When the Ga<sub>As</sub> defect in zinc-blende gallium monoarsenide (space group F-43m, cubic) (charge +1, spin 3/2, about Td symmetry, nucleus: As with 4 Ga at 2.45 Å, 8.03 Å from the atom with the most spin, mean of 12 alike) is calculated with r²SCAN on HSE06 geometries (remark: the ground state is unsure; the isotropic part lacks core polarization; in a test radical the isotropic part was over 25% off the all-electron value), the isotropic part of the ⁷⁵As hyperfine interaction is 6.04 MHz and the ⁷⁵As anisotropic hyperfine constant b (A∥ = a + 2b) is 2.24 MHz.